| formula | symmetry | method | computed direct band gap [eV] |
|---|---|---|---|
| RbTlO2 | R-3m, rhombohedral | HSE06@PBE | 2.195 |
| NaMgSb | P4/nmm, tetragonal | GW (G₀W₀@LDA) | 1.769 |